First-principles data

| Crystal | System | Theory | Remark | Result |
|---|---|---|---|---|
| cleavage of the ring SiH(OH)(SiH<sub>2</sub>)<sub>5</sub> at its SiH(OH)-SiH<sub>2</sub> Si-Si bond by OH⁻ in water, as a cluster model for amorphous silicon | plus 3 explicit H2O, etchant conc. 1 M, proceeding associatively | ωB97M-V/SMD//B3LYP-D4 | this method missed its lab check | G(reactant complex) − G(separated reactants) at 25 °C -16.0 kJ/mol; Gibbs free energy of the first transition state (Si-O bond formation) relative to the separated reactants at 25 °C 38.0 kJ/mol; free-energy difference at 25 °C (first intermediate, an adduct, minus separated reactants) 6.7 kJ/mol; free energy of the second transition state (Si–Si bond breaking) with respect to the isolated reactants at 25 °C 7.8 kJ/mol; free energy of intermediate 2, with the bond cleaved and a new group on the centre, relative to the isolated reactants at 25 °C -17.6 kJ/mol; Gibbs free energy of TS3 (H transfer) relative to the separated reactants at 25 °C -7.4 kJ/mol |
| freestanding Hf<sub>0.5</sub>Zr<sub>0.5</sub>O<sub>2</sub> membrane with (001) faces and 6 cation layers, derived from the polar oIII polymorph (Pca2_1) | polarization along c, alternating Hf and Zr planes, 1×2 surface cell, 2 × (OH⁻ on +P, H⁺ on −P), 1 Be on Hf sites and 1 O vacancy per 53 Å² cell, dopants in the surface cation layer on the −P side | one-shot HSE06 on r²SCAN+rVV10 orbitals and geometries | the same calculation in r2SCAN+rVV10 missed its lab check; includes a lasting rearrangement of the host; the doped film is only metastable with the dopants in the middle; includes a rearrangement of a face with the dopants in the middle | segregation energy of Be from the film's middle, negative if favorable -1.876 eV per Be |
| amorphous In-Zn oxide (In:Zn = 1:5) | O atom (bonded to 4 Zn; 3.16 Å from the defect) at an O vacancy holding one H (charge +1; as H on metal; the missing O was bonded to 4 Zn; nearest metals Zn at 1.9 Å, Zn at 2.0 Å, Zn at 2.1 Å, Zn at 2.1 Å and Zn at 3.5 Å) | DFT (r2SCAN) | such values missed their lab check; a learned potential made the glass | ¹⁷O quadrupole coupling C_Q (eQV_zz/h) -2.09 MHz; quadrupole asymmetry parameter η 0.33 |
| AlN(0001) covered with H | reaction N2H4(g) + H* → N2H3* + H2(g) (exchange with a surface group; the molecule's H atom bonds to the surface group's H atom, and the rest of the molecule stays on the surface) at a surface Al atom, 0.75 ML H (per top-layer atom), cell area 1.00 nm² | RPBE//r²SCAN+rVV10 | not checked against measurements; includes a rearrangement of the surface | ΔE<sub>ads</sub> of the pre-reaction complex (negative when bound) -2.37 eV |